DFT results

According to rev-vdW-DF2, the elementary step Ir(hfac)* → Ir(CF3C(O)CC(CF3)O)* + H* on the Ir(100) surface (hfac: hexafluoroacetylacetonate) (remark: this method puts whole depositions too far uphill) has a reaction energy (each species adsorbed separately) of -0.32 eV.
According to rev-vdW-DF2, Al(acac)(CH3)2* = Al(CH3)2* + acac* over Mo(111) (acac: acetylacetonate) (remark: this method puts whole depositions too far uphill) has a reaction energy (each species adsorbed separately) of -0.05 eV.
At the optB88-vdW//rev-vdW-DF2 level, conversion of the ring species cyclo[C(CCH2)CHCHCHCH]* to cyclo[C(CCH2)CCHCHCH]* with release of H* onto Co/Si-terminated CoSi2(110) (remark: not checked against measurements) shows a reaction energy (each species adsorbed separately) of -0.09 eV.
At the rev-vdW-DF2 level, the reaction Si2H6* → 2 SiH3* on Ni/Si-terminated NiSi(111) precovered with 1.9 Me-amd per nm² (1.54 nm² cell, Me-amd: N,N'-dimethylacetamidinate) (remark: not checked against measurements; an adsorbed state may be short-lived; the layer rearranges into a higher form than its reference, and a lower one may exist; the search may have missed a lower arrangement of the layer) shows a reaction energy (each species adsorbed separately) of -1.01 eV.
According to optB88-vdW//rev-vdW-DF2, the reaction Ru(acac)2(CO)2* → Ru(CH3C(O)CHC(CH2)O)(acac)(CO)2* + H* on Al/Ru-terminated RuAl(110) (acac: acetylacetonate) (remark: this method puts whole depositions too far uphill) has a reaction energy (each species adsorbed separately) of -1.04 eV.
At the optB88-vdW//rev-vdW-DF2 level, the CHNH* → CNH* + H* step on the (101) face of Al/Cu-terminated θ-CuAl2 (remark: not checked against measurements) shows a reaction energy (each species adsorbed separately) of 0.49 eV.
At the r2SCAN+rVV10//rev-vdW-DF2 level, the reaction PF* → F* + P* on Al-terminated NiAl(100) (remark: not checked against measurements) shows a reaction energy (each species adsorbed separately) of -1.99 eV.
According to r2SCAN+rVV10//rev-vdW-DF2, bond scission in Si2H6* giving SiH3SiH2* + H* on Si-terminated tetragonal WSi2(112) after adsorption of an additional 9.6 Si atoms nm⁻² (1.24 nm² surface supercell) (remark: not checked against measurements; the surface itself rearranges) has a reaction energy (each species adsorbed separately) of -1.12 eV.
At the r2SCAN on r2SCAN+rVV10 geometries level, the reaction Ca-O + NH3 → Ca-NH2 + H-O of one molecule with one Ca-O bond in amorphous CaMgSi2O6 (mean over 3 typical bonds) (remark: the same calculation in r2SCAN+rVV10 missed its lab check on reaction energies; a learned potential made the glass; the search is unsure in glasses with a metal; many such bonds gave no path; at some sites the attacked bond doesn't fully break; at some sites it includes a lasting rearrangement of the glass) shows a reaction energy (from the free gas and the empty glass, negative if favourable) of 1.84 eV.
At the rev-vdW-DF2 level, bond scission in adsorbed CH3CH2CHC yielding CH3CHCHC* + H* on the Si/Ti-terminated (131) plane of the C54 polymorph of TiSi2 (Miller indices for a < b < c) (remark: not checked against measurements) shows a reaction energy (each species adsorbed separately) of 0.00 eV.
According to optB88-vdW//rev-vdW-DF2, HCHO* → CH2* + O* on Ru(0001) with 11.8 × 10¹⁴ O atoms/cm² present beforehand (1.02 nm² surface supercell) (remark: not checked against measurements) has a reaction energy (each species adsorbed separately) of 0.11 eV.
At the RPBE//rev-vdW-DF2 level, the CH3* → CH2* + H* step on the (001) face of Al/Cu-terminated η2-CuAl, indexed with b < c < a (remark: not checked against measurements) shows a reaction energy (each species adsorbed separately) of 0.61 eV.
According to r2SCAN on r2SCAN+rVV10 geometries, the reaction Si-O + HCl → Si-Cl + H-O of one molecule with one Si-O bond in amorphous SiO2 of ordinary density, built by bond switching (at one 1.64 Å bond picked for a low transition state, with the attacked Si bonded to 4 O, and the leaving O to 2 Si at an angle of 113° to the bond) (remark: the same calculation in r2SCAN+rVV10 missed its lab check on reaction energies; the glass is a bond-switching model) has a reaction energy (from the free gas and the empty glass, negative if favourable) of 0.61 eV.
According to r2SCAN+rVV10, the reaction Si-C + CH3OH → Si-OCH3 + H-C of one molecule with one Si-C bond in amorphous organosilica (SiCOH) with a quarter of its siloxane linkages replaced by Si-CH2-Si (represented by Si32C16O48H32) (representative scissile bond of 1.86 Å, attacked Si center bearing 2 O and 2 C, departing C bearing 2 H and 2 Si, angled 108°, 110° and 118° from that bond) (remark: this method missed its lab check on reaction energies; the glass is a bond-switching model) has a reaction energy (from the free gas and the empty glass, negative if favourable) of -0.45 eV.
At the rev-vdW-DF2 level, the reaction cyclo[C(CH2)CHCHCHCH]* → cyclo[C(CH)CHCHCHCH]* + H* on Si-terminated HfSi(210) (axes b < c < a) (remark: not checked against measurements) shows a reaction energy (each species adsorbed separately) of 0.43 eV.
According to RPBE//rev-vdW-DF2, the surface reaction CH3OH* → CH2OH* + H* over Rh(211) in the presence of 1.7 adsorbed acac groups per nm² (1.78 nm² cell, acac: acetylacetonate) (remark: not checked against measurements) has a reaction energy (each species adsorbed separately) of 0.15 eV.
At the rev-vdW-DF2 on r2SCAN+rVV10 geometries level, the reaction Sn-O + H2O → Sn-OH + H-O of one molecule with one Sn-O bond in amorphous-phase SnO2 (one representative bond, d(Sn–O) = 2.05 Å, forming ∠Sn–O–Sn = 102° and 130°, attacked Sn bound to 6 O, leaving O to 3 Sn) (remark: the same calculation in r2SCAN+rVV10 missed its lab check on reaction energies; a learned potential made the glass; other bonds change too; the search is unsure in glasses with a metal; the attacked bond doesn't fully break; includes a lasting rearrangement of the glass) shows a reaction energy (from the free gas and the empty glass, negative if favourable) of 0.95 eV.
According to HSE06-D3(BJ)//r2SCAN+rVV10, the reaction O-H* + SiH2Cl2 → O-SiH2Cl* + HCl (first ligand exchange) on hydroxylated anatase TiO2(001) with 4.7 terminal OH/nm² (surface cell area 1.28 nm²) (remark: not checked against measurements; other bonds change too) has a reaction energy (from the separated reactants to the separated products) of 0.05 eV.
At the HSE06-D3(BJ)//r2SCAN+rVV10 level, the etch step (*Si)(*SiF)SiF2 + F(g) → (*Si)SiF3 + *SiF• (F• breaking the Si-Si chain bond; once the site has reacted with 1 F2) on Si(110), with one F on each top Si atom (1.25 nm² cell) (remark: not checked against measurements) shows a reaction energy (from the separated reactants to the product) of -3.73 eV.
According to r2SCAN+rVV10//rev-vdW-DF2, Cl elimination from adsorbed cyclo[CH(SiCl2)CHCHCHCH] to cyclo[CH(SiCl)CHCHCHCH]* and Cl* on the tetragonal MoSi2(110) surface terminated by both Mo and Si (remark: not checked against measurements) has a reaction energy (each species adsorbed separately) of -0.03 eV.
According to r2SCAN+rVV10, the etch step *ZrF2 + HCl(g) → *ZrF2-Cl + H (on 1 O) (HCl splitting its H-Cl bond) on fluorinated monoclinic ZrO2(001), with 7.5 bridging F per nm² (1.07 nm² cell) (remark: not checked against measurements) has a reaction energy (from the separated reactants to the product) of -1.30 eV.
At the rev-vdW-DF2 level, CCHCHCHCCHCHC* → CHCHCCHCHCHC* + C* on Pt(111) (remark: not checked against measurements) shows a reaction energy (each species adsorbed separately) of -0.12 eV.
According to HSE06-D3(BJ)//r2SCAN+rVV10, the etch step (*Ge)GeF3 + F2(g) → *GeF + GeF4(g) (F2 breaking the last Ge-Ge back bond; once the site has reacted with 2 F2) on dimerized Ge(100)-(2×1) with one terminal Ge-F bond per dimer atom (1.28 nm² supercell) (remark: not checked against measurements; may include the relief of strain in an etched pit) has a reaction energy (from the separated reactants to the separated products) of -5.25 eV.
At the r2SCAN+rVV10//rev-vdW-DF2 level, the reaction SiH3Cl* → SiH2Cl* + H* on Si/Ti-terminated Ti5Si3(0001) (remark: not checked against measurements; run without spin, with rev-vdW-DF2's change with spin added; the program warned about an electronic state) shows a reaction energy (each species adsorbed separately) of -1.15 eV.